* P-3m1 Ta2C(0001) on F-43m ErAuSn(110): r2SCAN+rVV10 (remark: this method failed a lab check: work of separation) ideal work of separation 3.50 J m-2